Simulation summary

PBEsol run on Ti at the Σ3 (111)[1-10] STGB in bcc W, areal solute density 1.44 atoms/nm² (remark: the same calculation in r2SCAN missed its lab check; the solute's site lies off the boundary plane) finished: energy change on moving the solute from its most stable bulk W site to the most stable segregation site (negative if bound) = 0.21 eV